## dried amorphous SiO2, with strained, exposed Si and 1.4 free OH per nm², C atom (in C5H5; bonded to H and 2 C, and to Si of the surface) of reacted MgCp2 (split into C5H5Mg (on O) and C5H5 (on Si)), coverage 0.69 per nm²
r2SCAN ΔSCF on r2SCAN+rVV10 geometries results
remark: not checked against measurements; one small patch, and a learned potential made the glass; the surface is metastable, as it has a lower form; other products may be lower
C 1s core-level shift (CLS) referenced to the C atom with H, 2 C and Mg neighbors in an isolated MgCp2 molecule: 0.34 eV
initial-state part of the C 1s shift (relative to C bonded to H, 2 C and Mg in gaseous MgCp2): 0.85 eV
final-state (screening) part of the C 1s shift (relative to C bonded to H, 2 C and Mg in gaseous MgCp2): -0.51 eV